When CsLiMoO₄ (space group #82) is calculated with DFT-r2SCAN, the average volume per atom is 20 Å^3/atom.